Calculated properties

With a hydrogen-like model (on r2SCAN's band mass), we obtain for zinc at the boron position in Mg3BN3 (#123) (remark: a hydrogen-like estimate) an acceptor transition level relative to the valence band maximum of 0.06 eV and a distance of the deepest charge transition level from the closer band edge of 0.06 eV.

With DFT (r2SCAN), we obtain for a Hf4N5(001) slab (#87) a surface energy σ of 1.40 J/m^2.

With DFT (r2SCAN), we obtain for L21 Co2TiSi a total magnetic moment per atom of 0.50 μB per atom. Experimentally, it has a saturation moment per atom of 0.49 μB (L2_1).

With DFT (r2SCAN), we obtain for TaRh (#51) an area-averaged γ of the equilibrium crystal shape (ECS) of 2.39 J/m^2, a degree of flatness of the equilibrium particle shape of 1.01, a Wulff shape elongation of 1.05, a Wadell sphericity of the Wulff polyhedron of 0.95 and a nanoparticle formation energy (size 5 nm) of -0.174 eV per atom.

Calculations on a neutral Se vacancy in InGeSe (R-3m) (Se-rich) with DFT (r2SCAN) yield a formation enthalpy of 2.62 eV.

Calculations on the (112) surface of ZrCoAs (Pnma) with DFT (r2SCAN) yield a surface energy σ of 1.70 J/m^2.

Calculations on ZrNbNi6 (#187) with DFT (r2SCAN) yield a total magnetic moment per atom of 0.00 μB per atom.

Calculations on the (100) surface of PdBi3 (Im-3) with DFT (r2SCAN) yield a surface energy σ of 0.48 J/m^2.